{"compound": "petedunnite (CaZnSi2O6)", "space_group": "C2/c", "method": "r²SCAN", "static permittivity": 9}